Calculated properties

DFT (r2SCAN) gives an O atom (bonded to 1 Ga and 2 Zn; 3.38 Å from the defect) at an O vacancy holding one H (charge -1; as H on metal; the missing O was bonded to 1 In and 2 Ga; nearest metals Ga at 1.9 Å, In at 2.0 Å, Ga at 2.7 Å, Zn at 3.1 Å and Zn at 3.3 Å) in amorphous In-Ga-Zn oxide (In:Ga:Zn = 2:1:1) (remark: such values missed their lab check; a learned potential made the glass; it may ionize in a larger cell; metals trap two of the electrons, and in HSE06 such forms are almost never as stable as charge +1) an electric quadrupole coupling constant C_Q of the O-17 nucleus of 4.84 MHz and an EFG asymmetry parameter η of 0.38.